Simulation summary

gaseous MgCpBr, name: bromo(cyclopentadienyl)magnesium by ωB97X-D3(BJ) => Mg-C distance (center to ligand) 2.290 Å, Mg-Br distance 2.333 Å, Br-Mg-Cp angle 180 degrees